Compound & Case & Functional & Remark & ¹⁷O QCC (C_Q) [MHz] \\
\hline
a-InGaZnO$_4$ at a low density of 4.75 g/cm³ & O atom (bonded to 2 Ga; to 3 Ga without the defect; 3.15 Å from the defect) at an O vacancy (charge +2; the missing O was bonded to 1 Ga and 2 Zn; nearest metals Ga at 2.5 Å, Zn at 2.8 Å, Zn at 2.9 Å, In at 3.0 Å and Ga at 3.7 Å) & HSE06 on r²SCAN geometries & such values missed their lab check; a learned potential made the glass & -6.93 \\